Computed values

| Crystal | Case | Functional | Remark | Formation energy of a hydroxyl with two nearby trapped electrons at the most stable site in charge state -1 [eV] |
|---|---|---|---|---|
| H_i in amorphous InGaZnO4 generated with a cooling rate of 270 K/ps | simulation cell of 168 atoms, sample ID 6, Fermi level at the conduction band bottom, energies vs. ½H2 | HISS | a learned potential made the glass; not checked against measurements; includes a lasting rearrangement of the glass | -0.81 |